Computed values

Task: estimate the PBEsol result for Al1 Co3 [I4/mmm].
Answer: a 3.955 angstrom, cell parameter along the c axis 5.614 angstrom, volumetric mass density 7.707 g/cm³, average nearest-neighbor distance 2.425 angstrom and average nearest-neighbor distance around Al (CN = 8) 2.425 angstrom

Task: estimate the r²SCAN result for rubidium iodate (RbIO3) [Pmn2_1].
Answer: a 6.414 angstrom, unit-cell parameter b 4.527 angstrom, cell parameter along the c axis 6.443 angstrom, volumetric mass density 4.622 g/cm³, average nearest-neighbor distance 2.073 angstrom and average nearest-neighbor distance around Rb (CN = 12) 3.236 angstrom
In experiments on RbIO3 (perovskite type), the density is 4.68 g/cm³ (X-ray cell volume).

Task: estimate the r²SCAN result for Au4Sn [I-42m].
Answer: a 6.409 angstrom, cell parameter along the c axis 5.291 angstrom, volumetric mass density 13.85 g/cm³, average nearest-neighbor distance 2.735 angstrom and average nearest-neighbor distance around Sn (CN = 8) 2.751 angstrom

Q: What does r²SCAN give for AgCuCdGeSe4 [I-4]?
A: The a is 5.888 angstrom, the cell parameter along the c axis is 11.39 angstrom, the volumetric mass density is 5.655 g/cm³ and the average nearest-neighbor distance is 2.465 angstrom.